Calculated properties

| formula | system | method | remark | Arrhenius activation energy of molecular desorption at 250 °C [eV] | lg(k<sub>des</sub>/s⁻¹), molecular desorption, T = 150 °C | lg(k<sub>des</sub>/s⁻¹), molecular desorption, T = 250 °C | lg(k<sub>des</sub>/s⁻¹), molecular desorption, T = 350 °C | lg(k<sub>des</sub>/s⁻¹), molecular desorption, T = 450 °C |
|---|---|---|---|---|---|---|---|---|
| amorphous SiO2 with 4.1 OH per nm² | diethyl sulfide adsorbed, 1.45 nm² cell | transition-state theory on HSE06-D3(BJ)//r2SCAN+rVV10 | not checked against measurements; one patch of a glass that a learned potential made; the slab has a lower form | 0.98 | 4.4 | 6.6 | 8.1 | 9.2 |
| amorphous Si<sub>3</sub>N<sub>4</sub> with 4.3×10¹⁴ cm⁻² NH<sub>2</sub> and 4.3×10¹⁴ cm⁻² NH | trichloro(propyl)silane adsorbed, in-plane cell area 1.16 nm² | transition-state theory on optB88-vdW//r2SCAN+rVV10 | not checked against measurements; one patch of a glass that a learned potential made; the slab has a lower form | 0.71 | 8.9 | 10.6 | 11.7 | 12.4 |